O DB with two Hf back bonds near the amorphous HfO2/monolayer WS2 interface, at a depth of 1.2 Å in amorphous HfO2 from interface 2 by HISS (remark: one site in one model; one charge is only metastable; the same calculation in HSE06 missed its lab check) -> E_t − E_V (0/-1, ML WS2) -0.17 eV